Computed values

Bi2S2Se [Immm, orthorhombic], point defect As(Se), with 11.1% arsenic | r²SCAN | net spin moment of the cell: 0.998 μB | largest spin moment on one atom: 0.405 μB
silver tin selenide (AgSn4Se5) [I4/m, tetragonal], (110)-oriented surface, t_film = 19.6 Å | r²SCAN | work function: 4.68 eV